First-principles data

* S6Sc5Y [#12], (010) slab, film 5.5 angstroms in thickness: BEEF-vdW vacuum work function 3.27 eV